r²SCAN gives hexagonal potassium gold chloride (KAuCl2) (P6_3/mmc, no. 194) a formation energy of -1.2 eV per atom.
r²SCAN gives Y$_{5}$Ge$_{6}$ (Cmmm, no. 65) a density of states within about 0.4 eV of the Fermi level of 0.422 states/eV per atom.
r²SCAN gives the (001) WCr surface (P4/nmm, no. 129) (film thickness 6.0 Å) a density of states within about 0.2 eV of the Fermi level of 1.139 states/eV per atom.
r²SCAN gives Sb substituting for Si in BeAg2SiS4 (I-4) (1 in 5) a lattice constant a of 5.644 Å, a lattice constant c of 9.858 Å, a mean distance from the doped site to its 4 nearest neighbours of 2.505 Å and a change in volume per atom of 2.724 %.
r²SCAN predicts that Ni substituting for Au in CuAuO2 (I4122) (1 in 8) has a density of states within about 0.4 eV of the Fermi level of 0.483 states/eV per atom.
PET-OMat-S (machine-learned potential) gives a neutral P-on-Al antisite (PAl) (6-fold site) in Ba$_{5}$Al$_{5}$P (P$\bar{6}$m2, no. 187) (44-atom host supercell, chemical potentials taken from the elemental phases) a formation energy of -0.4 eV.
OFR2 gives the (101) LaRhAsF surface (P4/nmm, no. 129) (film thickness 10.9 Å) (remark: doubtful: it includes the strain energy of another functional's geometry) a surface energy of 1.1 J/m².
rSCAN gives anti-K2NiF4-type K$_{4}$OBr$_{2}$ a calculated band gap of 1.4 eV.
PBEsol+D3 predicts that Au substituting for Mg in SrMg2H6 (P4/mmm) (1 in 8) (remark: doubtful: the moment doesn't fit the electron count, so bands are partly filled on this k-mesh) has a net spin moment of the cell of 0.778 μB and a largest spin moment on one atom of 0.177 μB.
HSE03 gives an In-on-Ir substitution (InIr) in IrCo$_{2}$Al$_{3}$ (P4/mmm, no. 123) (1 in every 4 substituted) (remark: doubtful) a net spin moment of the cell of 6.104 μB.
PBEsol gives a neutral Al-site vacancy (VAl) in PuAl$_{2}$ (Fd$\bar{3}$m, no. 227) (simulation box of 24 atoms) (remark: doubtful) a net spin moment of the cell of 0.000 μB and a largest spin moment on one atom of 4.596 μB.
r²SCAN gives a neutral Pt vacancy (11-fold site) in LaPt5Sb (P-1) (42-atom cell, from the pure elements) a formation energy of 1.7 eV.
r²SCAN+D3(BJ) gives a neutral S-site vacancy (VS) (site 5 of 10) in Nb$_{4}$MoS$_{10}$ (R3m, no. 160) (simulation box of 45 atoms) a density of states within about 0.4 eV of the Fermi level of 0.526 states/eV per atom.
PBEsol predicts that the (100) CaRh$_{2}$Si$_{2}$ surface (I4/mmm, no. 139) (film thickness 8.1 Å) has a work function of 4.2 eV.
N12 gives Ag substituting for Zn (site 2 of 2) in CdHgZn2Te4 (R3m) (1 in 8) (remark: doubtful: it includes the strain energy of another functional's geometry) a substitution energy of 1.0 eV.
HSE06 predicts that the (001) NaIn$_{2}$I$_{3}$ surface (Immm, no. 71) (film thickness 21.5 Å) has a calculated band gap of 2.2 eV.
r²SCAN+SOC gives the (11$\bar{2}$0) hexagonal Ta$_{2}$N surface (P$\bar{3}$1m, no. 162) (film thickness 10.5 Å) a work function of 3.9 eV.
r²SCAN predicts that the (001) BaRhIn$_{2}$ surface (Cmcm, no. 63) (film thickness 12.0 Å) has a work function of 3.7 eV.
r²SCAN predicts that Hf$_{3}$Zr$_{2}$TiAg$_{6}$ (Cmm2, no. 35) has a formation energy of -0.1 eV per atom.
vdW-DF-cx predicts that a neutral Mg-on-Au antisite in Mg3Pt2Au (P4/mmm) (54-atom cell) has a density of states within about 0.4 eV of the Fermi level of 0.253 states/eV per atom.
r²SCAN predicts that CaMgY$_{2}$ (P4mm, no. 99) has a lattice constant a of 3.657 Å and a lattice constant c of 9.751 Å.
HSE06 gives Ca$_{3}$STe$_{2}$ (P$\bar{3}$m1, no. 164) a volume of 29 Å³ per atom.
HISS gives a neutral O-site vacancy (VO) (site 2 of 3) in La$_{6}$NO$_{5}$ (C2/m, no. 12) (simulation box of 36 atoms) a density of states within about 0.4 eV of the Fermi level of 0.343 states/eV per atom.
rev-vdW-DF2 gives the (10$\bar{1}$0) Zr$_{3}$Ir$_{2}$RhGa$_{3}$ surface (P$\bar{6}$2m, no. 189) (film thickness 18.6 Å) a work function of 4.3 eV.